Calculated properties

Task: estimate the r²SCAN result for a neutral N interstitial in BaGe3 [I4/mmm] (32-atom cell) (remark: doubtful).
Answer: electronic DOS in a window of about ±0.4 eV centered on the Fermi energy 0.326 states/eV per atom

Task: estimate the HSE result for an As-on-In substitution in L12 InPt3 (1 in 8).
Answer: electronic DOS in a window of about ±0.4 eV centered on the Fermi energy 0.517 states/eV per atom

Task: estimate the SG4 result for a Na-on-Nb substitution (site 1 of 2) in monoclinic C5Nb6 [C2/m, #12] (1 in 18).
Answer: electronic DOS in a window of about ±0.4 eV centered on the Fermi energy 0.303 states/eV per atom

Q: What does LDA give for a C-on-O substitution in NOZr6 [R32, #155] (1 in 4)?
A: The electronic DOS in a window of about ±0.4 eV centered on the Fermi energy is 0.784 states/eV per atom.

Task: estimate the GGA-PBEsol result for a neutral N interstitial defect in CuHf3Zn8 [Cm, #8] (36-atom cell).
Answer: electronic DOS in a window of about ±0.4 eV centered on the Fermi energy 0.514 states/eV per atom

Q: What does HSE give for a neutral native Hf interstitial in C3Hf2Ta2 [R3m, #160] (28-atom cell) (remark: doubtful: the average over energy may be far from the value at the Fermi level itself, and can even change the other way)?
A: The electronic DOS in a window of about ±0.4 eV centered on the Fermi energy is 0.311 states/eV per atom.

Task: estimate the r²SCAN result for Hg substituting for Tl in Pd3TlH [Pm-3m] (1 in 7) (remark: doubtful: the average over energy may be far from the value at the Fermi level itself, and can even change the other way).
Answer: electronic DOS in a window of about ±0.4 eV centered on the Fermi energy 0.240 states/eV per atom

Task: estimate the r2SCAN+SOC result for a Co-on-Mo substitution in A15 AlMo3 [Pm-3n, #223] (16.7% Co).
Answer: electronic DOS in a window of about ±0.4 eV centered on the Fermi energy 0.582 states/eV per atom, total spin magnetic moment of the cell 1.534 μ_B, largest on-site spin moment 1.446 μ_B and max. abs. orbital moment on a single atom 0.057 μ_B

Q: What does r²SCAN give for Au substituting for Pt in CoPtNiAl3 [P4/mmm] (1 in 8) (remark: doubtful: the cells may differ in a second way, such as a distortion that only some of them made, so their differences needn't come from the stated change)?
A: The electronic DOS in a window of about ±0.4 eV centered on the Fermi energy is 0.390 states/eV per atom.

Task: estimate the HSE result for neutral Te on the In site (next to 6 Te) in HgIn2Te2 [P-1, #2] (30-atom cell).
Answer: electronic DOS in a window of about ±0.4 eV centered on the Fermi energy 0.317 states/eV per atom

Q: What does EV93 give for a neutral H interstitial in NiGe2 [Fm-3m] (24-atom cell)?
A: The electronic DOS in a window of about ±0.4 eV centered on the Fermi energy is 0.364 states/eV per atom.

Q: What does MGGAC give for a neutral native Se interstitial in AgCo4Se8 [I-4m2, #119] (26-atom cell)?
A: The electronic DOS in a window of about ±0.4 eV centered on the Fermi energy is 0.341 states/eV per atom.

Measurements on Al2Np (Fd-3m) find an ordered moment of 1.5 μB (cubic Laves phase (MgCu2 type), for Np, neutron diffraction or Mössbauer).
Q: What does LDA give for Al2Np [Fd-3m, #227]?
A: The electronic DOS in a window of about ±0.4 eV centered on the Fermi energy is 1.911 states/eV per atom, the spin polarization ratio near the Fermi energy is 62.58 % and the largest on-site spin moment is 3.532 μ_B.

Q: What does GGA-PBEsol give for Te2Ti6Zn [P-62m, #189]?
A: The electronic DOS in a window of about ±0.4 eV centered on the Fermi energy is 0.876 states/eV per atom.

Task: estimate the BEEF-vdW result for Ge3Zr5 [P63/mcm, #193].
Answer: electronic DOS in a window of about ±0.4 eV centered on the Fermi energy 0.561 states/eV per atom

Q: What does r2SCAN+SOC give for a Zn-on-Ag substitution (site 2 of 4) in Ag4Al7 [P1, #1] (1 in 12)?
A: The electronic DOS in a window of about ±0.4 eV centered on the Fermi energy is 0.281 states/eV per atom.